## Ba4 Ca1 Te5 [R-3m]
TM results
mean electron mass: 0.38 electron masses

## C5H4N2O2 [P21/m]
PBEsol+D3(BJ) results
remark: doubtful
mean electron mass: 3.19 electron masses

## fcc Ar [Fm-3m]
r2SCAN+D3(BJ) results
mean electron mass: 0.57 electron masses
expt.: electron mass = 0.45 m_e (solid, from Wannier series of CH3I impurity, impurity exciton spectra)

## Al3 In2 N7 Sc2 [Cm], -0.8% axial strain in the [010] direction
r2SCAN results
mean electron mass: 0.87 electron masses